First-principles data

crystal  space group  case  functional  remark  result
monoclinic Ir₆Cu₆Al₁₁Ga  Cm, #8  dopants on mutually distant sites  HISS  -  DOS near E_F (about ±0.4 eV) 0.061 states/eV per atom
ScMnGe  P4/nmm  -  LDA+SOC  -  DOS near E_F (about ±0.4 eV) 0.876 states/eV per atom; maximum atom-resolved spin moment 1.932 μ_B; maximum magnitude of the site-projected orbital moment 0.018 μ_B
TaN  P-62m  Ce substituting for Ta (3-fold site), 1 in 18  r²SCAN  doubtful: the average over energy may be far from the value at the Fermi level itself, and can even change the other way  DOS near E_F (about ±0.4 eV) 0.194 states/eV per atom
hexagonal Ti₂Sn  P6₃/mmc, #194  Pd(Sn) center, 1 out of 12  r²SCAN  -  DOS near E_F (about ±0.4 eV) 0.905 states/eV per atom
hexagonal SrPd₃Au₂  P6/mmm, #191  neutral Au(Pd) center, 36-atom supercell  r²SCAN  -  DOS near E_F (about ±0.4 eV) 0.483 states/eV per atom
CrB-type ScSi  Cmcm, #63  -  vdW-DF3-opt1  -  DOS near E_F (about ±0.4 eV) 0.529 states/eV per atom
monoclinic ordered CaHf₀.₅Zr₀.₅Sb₂  P2/m, #10  neutral V(Ca) center (site 1 of 2), 32-atom supercell  BLYP  -  DOS near E_F (about ±0.4 eV) 0.300 states/eV per atom
ZrVTe₄  -  As(Te) center (next to 1 V and 2 Zr) in a sheet, 1 out of 24  r²SCAN  -  DOS near E_F (about ±0.4 eV) 0.469 states/eV per atom; spin polarization P close to the Fermi level 53.96 %; total spin moment per cell 9.145 μ_B; maximum atom-resolved spin moment 1.905 μ_B